First-principles data

Compound	Space group	Case	Method	Remark	Energy of formation [eV]
Sr2Ag4In3Al	P-4m2	neutral Ag interstitial, 30-atom cell, from the pure elements	SevenNet-0 (machine-learned potential)	-	0.8
WMo14Al	No. 123	V_Mo^{0} (site 1 of 5), 32-atom simulation cell, with respect to the elemental phases	r2SCAN meta-GGA	-	4.1
IrPdNi2Si2	No. 99	V_Ni^{0}, 24-atom simulation cell, with respect to the elemental phases	r2SCAN meta-GGA	-	1.3
Co2PtNi2Al3	No. 65	V_Co^{0}, 32-atom simulation cell, with respect to the elemental phases	HSE06 hybrid DFT	doubtful: it includes the strain energy of another functional's geometry	-5.3
K2OsBr6	Fm-3m	neutral H interstitial, 36-atom cell, from the pure elements	DFT (PBEsol)	doubtful: the cell isn't fully relaxed	2.1
HfCu4Zn	No. 216	V_Hf^{0}, 24-atom simulation cell, with respect to the elemental phases	GAM	doubtful: it includes the strain energy of another functional's geometry	2.8
Sr4AuN2I	R-3m	neutral Au-on-I antisite, 32-atom cell, from the pure elements	HSE06 hybrid DFT	doubtful: it includes the strain energy of another functional's geometry	2.5
RuZnSn4	No. 140	Ru_Zn^{0}, 24-atom simulation cell, with respect to the elemental phases	PET-OMAD-S (machine-learned potential)	-	0.1
Pt4Pd3	No. 71	V_Pd^{0} (next to 2 Pd and 10 Pt), 35-atom simulation cell, Pd-rich chemical potentials	SevenNet-l3i5 (machine-learned potential)	-	0.8
Mg5Ag6Al	No. 12	Al_Ag^{0} (next to 6 Ag, 1 Al and 7 Mg), 24-atom simulation cell, with respect to the elemental phases	r²SCAN+D3(BJ)-ATM	-	0.7
SrYAgSe3	No. 12	Ar_i^{0}, 36-atom simulation cell, with respect to the elemental phases	r²SCAN+SOC	doubtful: it includes the strain energy of another functional's geometry	2.1
TaWSe3Te	No. 44	V_Se^{0} (site 2 of 3), 24-atom simulation cell, with respect to the elemental phases	rVV10	-	3.1
V4W3Cr	P4/mmm	neutral V vacancy (14-fold site), 32-atom cell, from the pure elements	SevenNet-l3i5 (machine-learned potential)	-	2.8
TaCl3Br	No. 71	V_Cl^{0} (1-fold site), 30-atom simulation cell, with respect to the elemental phases	r²SCAN+D3(BJ)	-	3.0
PbCdS2	No. 1	V_S^{0} (site 6 of 6), 24-atom simulation cell, with respect to the elemental phases	TM	doubtful: it includes the strain energy of another functional's geometry	2.5
YAsTe	No. 129	As_Te^{0}, 48-atom simulation cell, with respect to the elemental phases	PET-OMat-S (machine-learned potential)	doubtful: the cells may differ in a second way, such as a distortion that only some of them made, so their differences needn't come from the stated change	1.0